Calculated properties

CuZr (space group Pm-3m) by LDA (remark: without LO-TO splitting) => maximum zone-center phonon frequency (no LO-TO splitting) 162 cm⁻¹